## Si3GeC4 (space group Cm)
HSE06 results
theoretical band gap: 2.95 eV

## cotunnite-type manganese(II) fluoride (space group Pnma)
PBEsol results
remark: not the ground state
theoretical band gap: 1.78 eV
measured: MnF2 (rutile, P42/mnm): band gap = 9.0 eV

## Rh3Sn4 (space group C2/m)
HSE06 results
theoretical band gap: 0.00 eV

## CdI2-type silicon disulfide, two-dimensional crystal, 2 layers
rMS-RPBEl results
theoretical band gap: 1.80 eV

## CuTa2O6 (space group Imm2), (100) surface, 11.3 Å film
r²SCAN results
theoretical band gap: 0.99 eV
measured: bulk CuTa2O6 (phase not stated): band gap = 2.4 eV

## CaLa2Pd2 (space group P4/mbm)
HISS results
theoretical band gap: 0.00 eV

## ScAgSnS3 (space group Cmcm), (010) surface, 6.8 Å film
HSE06 results
theoretical band gap: 2.46 eV

## Fe3AlInSi3 (space group P-1)
r²SCAN results
theoretical band gap: 0.28 eV

## B6P (boron subphosphide) (space group R-3m)
WC results
theoretical band gap: 2.40 eV
measured: band gap = 3.4 eV (rhombohedral, 298 K, indirect)

## CaO (calcium oxide) (space group P63/mmc), (10-11) surface plane, 8.3 Å film
r²SCAN results
theoretical band gap: 2.71 eV
measured: bulk CaO (Fm-3m): band gap = 7.0 eV

## Cs2ZnSnTe4 (space group I-42m)
RS-DDH results
theoretical band gap: 1.97 eV

## BaHOBr (space group Pnma)
HSE06 results
theoretical band gap: 5.69 eV

## KHS (space group Pmc21), (110) surface, 4.1 Å film
PBEsol results
theoretical band gap: 3.00 eV

## Mg2Ga2S5 (space group P-3m1), two-dimensional crystal, 2 layers
HISS results
theoretical band gap: 3.01 eV

## ZrSnGeSiO8 (space group Pm)
QSGW results
theoretical band gap: 4.72 eV

## Zr3MoRu2Si3 (space group Amm2), (010) surface plane, 17.7 Å film
r²SCAN results
theoretical band gap: 0.00 eV

## VTlF2 (space group R-3m), (11-20) surface, 6.5 Å film
HSE06 results
theoretical band gap: 0.00 eV

## WMo2Cr (space group P4mm), (110) surface, 8.7 Å film
HSE06 results
theoretical band gap: 0.00 eV

## TiV6Mo5, film with its surfaces parallel to the (010) planes, about 13 Å thick ({110} on the underlying cubic axes)
LDA results
theoretical band gap: 0.00 eV

## RuIr5 (space group P4/mmm), (110) surface, 5.7 Å film
PBEsol results
theoretical band gap: 0.00 eV

## Mg4HfZrPb2 (space group P4/mmm)
HSE06 results
theoretical band gap: 0.00 eV

## Ti2NbCN2 (space group I4/mmm), (001) surface plane, 12.8 Å film
HSE06 results
theoretical band gap: 0.00 eV

## LiInSe2 (lithium indium diselenide) (space group I41/amd)
LDA results
theoretical band gap: 0.25 eV
measured: LiInSe2 (Pna21): band gap = 2.86 eV

## NbWNi2Ge2 (space group Pmn21)
WC results
theoretical band gap: 0.00 eV